Simulation summary

When Cs2PbBrI3 (Immm) (+0.8% biaxial strain in the (001) plane) is calculated with r2SCAN, the theoretical band gap Eg is 2.28 eV. When MgZn4SeTe4 (Imm2) is calculated with PET-OMat-S (machine-learned potential), the incompressibility is 42 GPa. We ran PBEsol on ordered CdSe₀.₅Te₀.₅ (P4/mmm) and found that its density of states within about 0.2 eV of the Fermi energy is 0.371 states/eV per atom and its mean Fermi velocity ⟨vF⟩ is 4.758 10⁵ m/s. When Pd₂Mn (C2/m) is calculated with HSE06 (remark: not the ground state), the net magnetization is 1.60 μB per atom. When K₂Cs₂OI₂ (I4/mmm) is calculated with SevenNet-l3i5 (machine-learned potential), the E_f is -1.43 eV/atom. We ran r2SCAN on PbTlKI₄ (Cm) and found that its electron band mass is 0.43 mₑ. We ran PBEsol on gamma''-NbNi3 (I4/mmm) (+2% uniaxial strain along [001], other dimensions held) and found that its density of states within about 0.2 eV of the Fermi energy is 0.424 states/eV per atom, its mean Fermi velocity ⟨vF⟩ is 3.976 10⁵ m/s, its strain energy is 4.927 meV per atom and its uniaxial stress (tension positive) is 6.512 GPa. When ordered Rb₀.₅K₀.₅AgSe (P3̄m1) is calculated with optPBE-vdW, the atomic volume is 29.4 Å3/atom.